{"compound": "NbRhNi₂", "space_group": "Pmmn, #59", "method": "DFT-PBEsol", "lowest zone-center optical phonon frequency (negative if imaginary) [cm-1]": 136.5}
{"compound": "ZrTi₇Se₈", "space_group": "Cm, #8", "method": "DFT-PBEsol", "N(E) within ~0.4 eV of EF [states/eV per atom]": 0.597}
{"compound": "ScMoC₂ (112̄0) surface", "space_group": "P6₃/mmc, #194", "system": "4.7 Å thick layer", "method": "r²SCAN+rVV10", "N(E) within ~0.2 eV of EF [states/eV per atom]": 0.498}
{"compound": "Y₂CoNiO₆", "space_group": "R3̄, #148", "method": "DFT (r2SCAN)", "largest on-site spin moment [μ_B]": 1.492}
{"compound": "Ti₃Nb₂CN₄", "space_group": "C2/m, #12", "method": "SevenNet-l3i5 (machine-learned potential)", "enthalpy of formation [eV atom⁻¹]": -1.33}
{"compound": "LaPtPdIn (112̄0) surface", "space_group": "P6̄m2, #187", "system": "11.5 Å thick layer", "method": "DFT (r2SCAN)", "workfunction [eV]": 3.53}
{"compound": "Bi₂Sb₂SeTe₅", "space_group": "P2/m, #10", "method": "B3LYP", "strong-absorption onset (α = 10 μm⁻¹) [eV]": 1.563, "power reflection coefficient at 589 nm [%]": 59.65, "refractive index at a wavelength of 589 nm": 6.587, "refractive index at a wavelength of 193 nm": 0.776, "extinction coefficient κ (λ = 193 nm)": 1.495}
{"compound": "ZrTiSi", "space_group": "I4/mmm, #139", "method": "DFT-PBEsol", "enthalpy of formation [eV atom⁻¹]": -0.83}
{"compound": "InAl2BP4", "space_group": "Pm", "system": "Sn substituting for P (site 4 of 4), 1 in 16", "method": "DFT (LDA)", "remark": "doubtful: it includes the strain energy of another functional's geometry", "energy of substitution [eV]": 0.73}
{"compound": "In3TeSeS2", "space_group": "P-1", "method": "DFT-PBEsol", "calculated energy band gap [eV]": 0.00}
{"compound": "Sc₃RhPd₂Ga₃ (101̄0) surface", "space_group": "P6̄2m, #189", "system": "6.3 Å thick layer", "method": "SevenNet-0 (machine-learned potential)", "surface energy per unit area [J m-2]": 1.31}
{"compound": "LiF₂H", "space_group": "P6₃/mmc, #194", "system": "neutral F-site vacancy, 32-site supercell", "method": "DFT (r2SCAN)", "net spin magnetization integrated over the cell [μ_B]": 1, "largest on-site spin moment [μ_B]": 0.321}
{"compound": "Pb₃Te₂Br₂", "space_group": "P1̄, #2", "method": "DFT (r2SCAN)", "electron effective mass [m₀]": 0.24}
{"compound": "CoCu₃Al₄ (110) surface", "space_group": "P4/mmm, #123", "system": "10.3 Å thick layer", "method": "WC", "magnetic moment [Bohr magnetons per atom]": 0.04}
{"compound": "AlB2-type CrB2", "space_group": "P6/mmm", "system": "(10-11) surface, 9.6 Å film", "method": "TM", "workfunction [eV]": 5.10, "experimental value": "CrB2 (P6/mmm): work function 3.2 eV (298 K)"}
{"compound": "TiMoGe₂Si₂", "space_group": "F222, #22", "method": "PET-OMAD-S (machine-learned potential)", "Hill shear modulus [GPa]": 105.3, "Hill-averaged Young's modulus [GPa]": 257.3, "νH": 0.222, "longitudinal sound speed in the polycrystalline material [km/s]": 6.636, "transverse elastic wave velocity in the polycrystal [km/s]": 3.967, "Debye characteristic temperature from elastic data [K]": 538.7}